Computed values

Within LDA, Pt4Ag3 (space group I4/mmm) is found to have an electronic DOS in a window of about ±0.2 eV centered on the Fermi energy of 1.033 states/eV per atom.